Calculated properties

According to r²SCAN+rVV10, MgCd4Te5 (No. 119) has a mean Bader charge on magnesium atoms of 1.60 e, a mean Bader charge on cadmium atoms of 0.61 e and a mean Bader charge on tellurium atoms of -0.81 e.
According to DFT (r2SCAN), BaAu2F8 (I-4) has a mean Bader charge on barium atoms of 1.79 e, a mean Bader charge on gold atoms of 1.55 e and a mean Bader charge on fluorine atoms of -0.61 e.